Task: estimate the TASK result for an O vacancy with added F near the interface of Al2O3 on Ga-terminated GaAs(001) (0.1 Å into the amorphous Al2O3 from interface 1, the upper cation-terminated (001) face of GaAs against Al2O3) (remark: one site in one model; a metastable level in HSE06; the same calculation in HSE06 missed its lab check).
Answer: thermodynamic charge-state transition energy (0/-1) from the valence band top of GaAs 0.32 eV